* ε-CoSi (001) surface, t_film = 13.3 Å: DFT (LDA) (remark: doubtful: it includes the strain energy of another functional's geometry) surface energy 2.38 J/m²
* Zr2SiGe (space group Pmn21), (010) surface, 21.0 Å film: DFT-PBEsol surface energy 2.29 J/m²
* mercury zinc telluride (HgZn5Te6) (space group Cm), (010) facet, t_film = 13.0 Å: DFT-PBEsol surface energy 0.33 J/m²
* Sc2OSeTe (11-20) surface (space group R3m), t_film = 5.5 Å: DFT-PBE (remark: doubtful: it includes the strain energy of another functional's geometry) surface energy 0.41 J/m²
* magnesium manganese germanide (MgMnGe) (space group P4/nmm), (100) facet, t_film = 7.8 Å: RPBE (remark: doubtful: it includes the strain energy of another functional's geometry) surface energy 1.13 J/m²
* rocksalt HfC (110) surface (space group Fm-3m), t_film = 6.5 Å: PET-MAD-S 1.6 (machine-learned potential) surface energy 3.64 J/m²; vs experimental value: HfC (phase not stated): mean surface energy = 2.13 J/m² (1723 K, multiphase equilibrium)
* MnP-type NiSi (100) surface, t_film = 12.7 Å: DFT (LDA) (remark: doubtful: it includes the strain energy of another functional's geometry) surface energy 2.66 J/m²
* B2 NiAl (110) surface (space group Pm-3m), t_film = 8.2 Å: DFT-PBEsol (remark: doubtful: it includes the strain energy of another functional's geometry) surface energy 1.83 J/m²
* titanium tin oxide (TiSnO4) (space group I-4m2), (100) facet, t_film = 7.6 Å: DFT-PBE (remark: doubtful: it includes the strain energy of another functional's geometry) surface energy 0.59 J/m²
* Ti-Ag-Cu compound Ti4AgCu (space group P4/mmm), (110) facet, t_film = 6.2 Å: CHGNet 0.3.0 (machine-learned potential) surface energy 1.15 J/m²
* theta-Al2O3 (100) surface, t_film = 17.0 Å: PBE+D3(BJ) (remark: doubtful: it includes the strain energy of another functional's geometry) surface energy 0.92 J/m²; vs experimental value: Al2O3 (phase not stated): mean surface energy = 0.905 J/m² (polycrystal)
* lanthanum iron silicide (LaFeSi) (space group P4/nmm), (100) facet, t_film = 6.1 Å: DFT-PBEsol (remark: doubtful) surface energy 1.51 J/m²
* MgZn2O3 (space group P3m1), (11-20) surface, 4.8 Å film: PET-OMAD-S (machine-learned potential) surface energy 1.21 J/m²
* rocksalt NaF (001) surface, t_film = 4.7 Å: rSCAN (remark: doubtful: it includes the strain energy of another functional's geometry) surface energy 0.38 J/m²
* Ru-Pt compound Ru2Pt (space group Immm), (010) facet, t_film = 9.6 Å: DFT (r2SCAN) surface energy 3.04 J/m²
* Li-Mg-Ag compound LiMg2Ag (space group Fm-3m), (110) facet, t_film = 4.7 Å: r2SCAN+rVV10 (remark: doubtful: it includes the strain energy of another functional's geometry) surface energy 0.91 J/m²
* Fe-Pt-Ni compound Fe2PtNi (space group Pmmm), (110) facet, t_film = 6.4 Å: WC (remark: doubtful: it includes the strain energy of another functional's geometry) surface energy 2.40 J/m²
* Zn5S2Se2Te (100) surface (space group Imm2), t_film = 4.0 Å: optB88-vdW (remark: doubtful: it includes the strain energy of another functional's geometry) surface energy 0.41 J/m²
* Y2Sc3N5 (space group Immm), (010) surface, 9.3 Å film: DFT-PBEsol surface energy 1.15 J/m²
* ordered Ta0.5Nb0.5Te4 (100) surface (space group P422), t_film = 19.4 Å: RPBE (remark: doubtful: it includes the strain energy of another functional's geometry) surface energy -0.07 J/m²
* NaMoSO (11-20) surface (space group R3m), t_film = 4.6 Å: DFT-PBEsol surface energy 0.53 J/m²
* AgGaSeTe (11-20) surface (space group P3m1), t_film = 7.7 Å: DFT-PBEsol surface energy -0.18 J/m²
* SnPb2Se2Te (100) surface (space group Immm), t_film = 6.5 Å: DFT-PBEsol surface energy 0.49 J/m²
* Li-Ag compound LiAg2 (space group P-3m1), (0001) facet, t_film = 6.9 Å: DFT-PBE surface energy 0.57 J/m²
* silver indium bismuth oxide (Ag3In2BiO6) (space group C2/m), (010) facet, t_film = 10.2 Å: PBEsol+D3(BJ) (remark: doubtful: it includes the strain energy of another functional's geometry) surface energy 1.25 J/m²
* V2N (space group I41/amd), (110) surface, 4.2 Å film: DFT-PBEsol surface energy 3.10 J/m²
* Pb6S3Se2Te (100) surface (space group C2/m), t_film = 12.8 Å: PET-MAD-S 1.6 (machine-learned potential) surface energy 0.30 J/m²
* Hg2Mg3S4Se (11-20) surface (space group R3m), t_film = 8.2 Å: PET-OMat-S (machine-learned potential) surface energy 0.32 J/m²
* Fe-Pt compound FePt (space group R-3m), (11-20) facet, t_film = 5.4 Å: MEAM (force field) surface energy 2.63 J/m²
* B1 TaC (001) surface, t_film = 9.0 Å: DFT-PBE surface energy 1.56 J/m²; vs experimental value: TaC (phase not stated): mean surface energy = 1.29 J/m² (1373 K)
* orthorhombic FeB4 (001) surface, t_film = 9.0 Å: SevenNet-l3i5 (machine-learned potential) surface energy 3.11 J/m²
* Ag-In compound Ag2In3 (space group P-3m1), (10-10) facet, t_film = 12.2 Å: AM05 (remark: doubtful: it includes the strain energy of another functional's geometry) surface energy 0.67 J/m²